Computed values

formula, symmetry, functional, result
Y3Mg3IrPt2, P-62m, r2SCAN, mean Bader basin volume (Y) 16.2 Å³; mean Bader basin volume (Mg) 6.9 Å³; mean Bader basin volume (Ir) 44.1 Å³; mean Bader basin volume (Pt) 38.0 Å³
Fr3AgF6, No. 12, r2SCAN, mean Bader basin volume (Fr) 40.0 Å³; mean Bader basin volume (Ag) 12.5 Å³; mean Bader basin volume (F) 16.9 Å³
V2O3F3, No. 1, r²SCAN+U, mean Bader basin volume (V) 6.7 Å³; mean Bader basin volume (O) 14.6 Å³; mean Bader basin volume (F) 13.6 Å³
Na2ScMoO4, No. 10, r²SCAN+U, mean Bader basin volume (Na) 7.8 Å³; mean Bader basin volume (Sc) 8.3 Å³; mean Bader basin volume (Mo) 12.7 Å³; mean Bader basin volume (O) 14.2 Å³
TlSc(CO3)2, C2/c, r2SCAN, mean Bader basin volume (Tl) 27.8 Å³; mean Bader basin volume (Sc) 8.5 Å³; mean Bader basin volume (C) 3.1 Å³; mean Bader basin volume (O) 14.9 Å³
Na2AgCuF8, No. 2, r2SCAN, mean Bader basin volume (Na) 8.1 Å³; mean Bader basin volume (Ag) 14.8 Å³; mean Bader basin volume (Cu) 8.6 Å³; mean Bader basin volume (F) 15.6 Å³
Cs2H2Te, No. 15, r²SCAN+rVV10, mean Bader basin volume (Cs) 42.5 Å³; mean Bader basin volume (H) 11.2 Å³; mean Bader basin volume (Te) 63.9 Å³
Ni2Cu3, No. 166, r2SCAN, mean Bader basin volume (Ni) 11.1 Å³; mean Bader basin volume (Cu) 10.9 Å³
Y3ZnTe2, No. 71, r²SCAN+rVV10, mean Bader basin volume (Y) 17.6 Å³; mean Bader basin volume (Zn) 34.7 Å³; mean Bader basin volume (Te) 39.5 Å³
Pb4LaSb3O13, R3m, r2SCAN, mean Bader basin volume (Pb) 22.5 Å³; mean Bader basin volume (La) 18.3 Å³; mean Bader basin volume (Sb) 9.0 Å³; mean Bader basin volume (O) 14.0 Å³
MnNi4Pt, No. 65, r2SCAN, mean Bader basin volume (Mn) 9.7 Å³; mean Bader basin volume (Ni) 11.0 Å³; mean Bader basin volume (Pt) 17.7 Å³
Li2Ti2O5 (lithium dititanate), No. 12, r2SCAN, mean Bader basin volume (Li) 3.3 Å³; mean Bader basin volume (Ti) 7.8 Å³; mean Bader basin volume (O) 17.4 Å³
Ba5Ga5As, No. 187, r2SCAN, mean Bader basin volume (Ba) 29.8 Å³; mean Bader basin volume (Ga) 25.4 Å³; mean Bader basin volume (As) 50.2 Å³
NaEu2Te3, No. 15, r²SCAN+rVV10, mean Bader basin volume (Na) 10.1 Å³; mean Bader basin volume (Eu) 20.9 Å³; mean Bader basin volume (Te) 49.1 Å³
PdAu6, No. 166, r2SCAN, mean Bader basin volume (Pd) 15.5 Å³; mean Bader basin volume (Au) 17.5 Å³
Nd3Bi7, Immm, r²SCAN+rVV10, mean Bader basin volume (Nd) 22.1 Å³; mean Bader basin volume (Bi) 35.9 Å³
Mg6Ga5, C2/m, r2SCAN, mean Bader basin volume (Mg) 9.6 Å³; mean Bader basin volume (Ga) 32.7 Å³
C3H7N11O2, No. 9, r²SCAN+rVV10, mean Bader basin volume (C) 5.1 Å³; mean Bader basin volume (H) 2.7 Å³; mean Bader basin volume (O) 15.9 Å³; mean Bader basin volume (N) 12.8 Å³
Sr3Pd2Au2Si4, No. 71, r2SCAN, mean Bader basin volume (Sr) 18.3 Å³; mean Bader basin volume (Pd) 21.1 Å³; mean Bader basin volume (Au) 30.0 Å³; mean Bader basin volume (Si) 19.9 Å³
CsNaNpBr6, No. 163, r²SCAN+U, mean Bader basin volume (Cs) 40.7 Å³; mean Bader basin volume (Na) 9.8 Å³; mean Bader basin volume (Np) 19.6 Å³; mean Bader basin volume (Br) 43.7 Å³
NdAgAs2, No. 62, r2SCAN, mean Bader basin volume (Nd) 19.7 Å³; mean Bader basin volume (Ag) 18.1 Å³; mean Bader basin volume (As) 24.9 Å³
Tl3Mn2HfTe6, C2/m, r²SCAN+rVV10, mean Bader basin volume (Tl) 30.0 Å³; mean Bader basin volume (Mn) 14.0 Å³; mean Bader basin volume (Hf) 15.3 Å³; mean Bader basin volume (Te) 37.3 Å³
Ca7H12Cl2, No. 174, r2SCAN, mean Bader basin volume (Ca) 13.1 Å³; mean Bader basin volume (H) 10.9 Å³; mean Bader basin volume (Cl) 25.9 Å³
IrPdGe2, No. 11, r2SCAN, mean Bader basin volume (Ir) 18.7 Å³; mean Bader basin volume (Pd) 17.0 Å³; mean Bader basin volume (Ge) 14.0 Å³